First-principles data

[DFT (LDA)] rhombohedral AlCu (R-3m, #166): electronic density of states near the Fermi level (within about 0.2 eV) = 0.302 states/eV per atom, average Fermi velocity = 9.914 10⁵ m/s
[DFT (LDA)] tetragonal GaSn (I-4m2, #119), (100) slab, t_film = 16.6 Å: electronic density of states near the Fermi level (within about 0.2 eV) = 0.438 states/eV per atom
[DFT (PBEsol)] rhombohedral AlAuTe2 (R3m, #160), (11-20) slab, t_film = 6.7 Å: electronic density of states near the Fermi level (within about 0.2 eV) = 0.285 states/eV per atom
[DFT (LDA)] gamma-CuTi (P4/nmm, #129), (001) slab, t_film = 11.7 Å: electronic density of states near the Fermi level (within about 0.2 eV) = 1.097 states/eV per atom